Simulation summary

r²SCAN predicts that an In atom (neighbours O at 2.12, 2.17, 2.17, 2.22, 2.26 and 2.27 Å; nearest metal Ga at 2.97 Å) in amorphous InGaZnO4 (defect-free, quenched sample 8) (remark: not checked against measurements; a learned potential made the glass) has an initial-state In 1s binding-energy shift (relative to its element's mean in the defect-free film) of 0.30 eV.